DFT results

Calculations on a neutral W interstitial ($\mathrm{W_{i}}$) in S$_8$VW$_3$ [Pmm2, No. 25] (24-site supercell, all Δμ = 0 relative to the elemental phases) with PET-MAD-S 1.6 (machine-learned potential) (remark: doubtful: it includes the strain energy of another functional's geometry) yield a formation energy E$_f$ of 1.45 eV.

Calculations on the neutral C vacancy ($\mathrm{V_{C}}$) in CGe$_3$Si$_2$ [P3m1, No. 156] (24-site supercell, all Δμ = 0 relative to the elemental phases) with r2SCAN yield a formation energy E$_f$ of -1.33 eV.

Calculations on neutral Hg on the Mg site ($\mathrm{Hg_{Mg}}$) (5-fold site) in Hg$_3$Mg$_5$ [P6$_3$/mcm, No. 193] (32-atom host supercell, Mg-rich regime) with SCAN (remark: doubtful: it includes the strain energy of another functional's geometry) yield a formation energy E$_f$ of 1.58 eV.

With r2SCAN+D3(BJ), we obtain for neutral H in an interstitial position ($\mathrm{H_{i}}$) in AgBaBi [P6$_3$/mmc, No. 194] (24-site supercell, all Δμ = 0 relative to the elemental phases) a formation energy E$_f$ of 0.54 eV.

Calculations on a neutral In-on-Al antisite (site 1 of 2) in InGaAl2O6 [R3] (40-atom cell, from the pure elements) with PBEsol+D3 (remark: doubtful: it includes the strain energy of another functional's geometry) yield a formation energy E$_f$ of 4.13 eV.

Calculations on the neutral vanadium vacancy ($\mathrm{Vac_{V}}$) in cubic vanadium monocarbide (32-atom host supercell, V-rich regime) with SevenNet-l3i5 (machine-learned potential) yield a formation energy E$_f$ of 4.75 eV.

With PBE+D3, we obtain for neutral H in an interstitial position ($\mathrm{H_{i}}$) in SeTe [C2, No. 5] (36-atom host supercell, Se-rich regime) (remark: doubtful: it includes the strain energy of another functional's geometry) a formation energy E$_f$ of 0.69 eV.

Calculations on a neutral Ge vacancy (site 2 of 3) in Si4Ge3Sn [P3m1] (32-atom cell, from the pure elements) with r2SCAN yield a formation energy E$_f$ of 2.71 eV.